Simulation summary

According to a search for hops corrected in HSE06 (with a learned potential, which alone relaxed some or all structures), LiBiBr4 (space group C2/m) (remark: here with no correction for the supercell's size) has a HSE06 migration energy for vacancy-mediated Br diffusion along the most favorable pathway of 0.139 eV.